Simulation summary

According to DFT-r2SCAN, amorphous indium-gallium-zinc oxide with a cation ratio of In:Ga:Zn = 5:1:6 (remark: a learned potential made the glass) has a mean coordination number of O of 3.77.

According to DFT-r2SCAN, amorphous In-Ga-Zn oxide (In:Ga:Zn = 3:2:1) (remark: a learned potential made the glass) has a mean coordination number of O of 3.51.

At the DFT-r2SCAN level, amorphous InGaZnO4 (remark: a learned potential made the glass) shows a mean coordination number of O of 3.52.

At the DFT-r2SCAN level, amorphous aluminum-tin-zinc oxide with a cation ratio of Al:Sn:Zn = 1:2:4 (remark: a learned potential made the glass; not checked against measurements) shows a mean coordination number of O of 3.49.